Within r²SCAN+rVV10, the band of the bend of CH bonded to two C and Hf (mixed with the C-C stretch of CH bonded to two C and Hf; the highest in wavenumber of 6 such; 2 modes per cell) at the reacting site after the step O-H* + O-Hf(C5H5)(NMe2)2* → (O)2Hf(C5H5)(NMe2)* + HNMe2 (earlier: HfCp(NMe2)3 binds at O-H and loses NMe2 as HNMe2) on amorphous SiO2 with a surface OH density of 4.1 nm⁻² (cell area 1.5 nm²) (remark: one small patch, and a learned potential made the glass; the product may have lower forms) is found to have an assigned motion's contribution to the vibrational band of 56 %.